Calculations on SnSi3 (space group P2/m) with SCAN yield a calculated band gap of 0.38 eV. Calculations on CaGaPt (space group #62) with PET-OMAD-S (machine-learned potential) yield an energy of formation of -0.90 eV/atom. Calculations on a 2D sheet of GaIn5Se3Te3 with PET-OMat-S (machine-learned potential) yield an energy of formation of -0.43 eV/atom. With DFT-PBE, we obtain for AgO3Sb (space group #167) a density of 7.394 g/cm³, a mean distance to the nearest neighbour of 2.095 Å, a lattice constant a of 5.593 Å and a mean distance from Sb to its 6 nearest neighbours of 2.042 Å. In experiments on CoLiO2 (R-3m), the work function is 4.36 eV (p-type). With DFT-PBEsol, we obtain for HT-CoLiO2 (11-20) (4.3 Å film) a work function of 4.45 eV. Calculations on the point defect V(Si)[0] (site 4 of 4) in Si (space group #12) (48-atom cell) with DFT-PBE (remark: doubtful: the moment doesn't fit the electron count, so bands are partly filled on this k-mesh) yield a net spin moment of the cell of 0.754 μB and a largest spin moment on one atom of 0.129 μB. With PET-OMat-S (machine-learned potential), we obtain for Ti2ZrCN2 (space group I4mm) (remark: without LO-TO splitting) a top optical phonon of 643 cm-1. Calculations on Li8SeS3 (space group Pm-3m) with MACE-MPA-0 (machine-learned potential) yield a shear modulus (Hill average) of 29.95 GPa, a Young's modulus (Hill average) of 70.20 GPa, a highest zone-centre vibration of the computed cell of 445.7 cm⁻¹, an energy of mixing from Li2Se and Li2S in the Fm-3m structure of 7.187 meV/atom, a Poisson's ratio (Hill average) of 0.172 and a longitudinal speed of sound in a polycrystal of 6.223 km/s. With PBE+D3(BJ), we obtain for a sheet of HfSTe (space group P3m1) (1 layer) an energy of formation of -1.14 eV/atom. Calculations on Li2Sn5 (100) (space group #127) (10.2 Å film) with RPBE+D3 yield a work function of 3.72 eV. With DFT-PBE, we obtain for CHfNNb (110) (space group #123) (4.5 Å film) a mean distance to the nearest neighbour of 2.159 Å, a distance between the film's outermost nuclei of 2.446 Å and a shortest distance between two atoms of 2.129 Å. Calculations on the point defect Pb(Al) (site 1 of 2) in Al2GaIn2Sb5 (space group #8) (1 in 6) with DFT-PBE (remark: doubtful) yield a substitution energy of 0.73 eV.